Computed values

r2SCAN run on Mg3WN4 (space group Pmn21) finished: spontaneous polarisation = 114 μC/cm², switching barrier upper bound = 75.3 meV/atom, polar well depth upper bound = 75.3 meV/atom, ideal switching field upper bound = 24.5 MV/cm, non-polar reference's energy above the crystal = 75.3 meV/atom
r2SCAN run on Sn3BaO4 (space group P-62c) finished: largest shear thickness coupling k2 = 2.3 %, largest clamped film e31f = 0.26 C/m², largest harvesting figure = 0.6 GPa
r2SCAN run on InPd2La (space group P63/mmc) finished: plasma energy (a) = 5.3 eV, plasma energy (c) = 3.5 eV
r²SCAN+U run on CdMn2O4 (space group I41/amd), at 300 K finished: lattice thermal conductivity (a) = 10 W/(m K), lattice thermal conductivity (b) = 10 W/(m K), lattice thermal conductivity (c) = 5.3 W/(m K)
HSE06 + SOC run on Lu4Sr3O9 (space group R3), negative charge carriers (e⁻) finished: Seebeck coefficient at 900 K (doping 1e+18 per cm³) = -525 μV/K, Seebeck coefficient at 900 K (doping 1e+19 per cm³) = -328 μV/K, Seebeck coefficient at 900 K (doping 1e+20 per cm³) = -148 μV/K
r²SCAN+U and HSE06 run on MnTi(SO4)3 (space group R3c) (remark: signs depend on the cell's orientation) finished: piezoelectric stress coefficient (e15) = 0.05 C/m², piezoelectric stress coefficient (e22) = 0.16 C/m², piezoelectric stress coefficient (e31) = -0.06 C/m², piezoelectric stress coefficient (e33) = -0.07 C/m²
r2SCAN run on barium disilicate (space group Pnma) finished: calculated band gap = 5.53 eV
r²SCAN and PBEsol+U run on Ga2CoSe4 (space group I-4) finished: largest longitudinal e = 0.10 C/m², largest longitudinal d = 1.5 pC/N, largest shear d = 2.9 pC/N, size of hydrostatic d = 0.0 pC/N, largest longitudinal g = 15.3 mV m/N, largest thickness coupling k2 = 0.1 %
r2SCAN run on NiTiAs (space group Pnma) finished: resistivity at 300 K (a) = 74 μΩ cm, resistivity at 300 K (b) = 140 μΩ cm, resistivity at 300 K (c) = 100 μΩ cm
r²SCAN+rVV10 run on BeZnTe2 (space group P-4m2), at 600 K finished: median free path (heat carriers) = 52 nm, median speed (heat carriers) = 2.1 km/s, median lifetime (heat carriers) = 20 ps
r²SCAN+U run on NbCoSr4O8 (space group Cmmm) finished: rms displacement along one axis at 298 K (Sr) = 0.076 Å, rms displacement along one axis at 298 K (Co) = 0.052 Å, rms displacement along one axis at 298 K (Nb) = 0.054 Å, rms displacement along one axis at 298 K (O) = 0.081 Å
HSE06 run on TiAg2SrS4 (space group I222) finished: electronic permittivity = 6.67, refractive index = 2.58, birefringence = 0.073, reflectance below the gap = 0.195, electronic polarisability = 28.6 Å³ per formula unit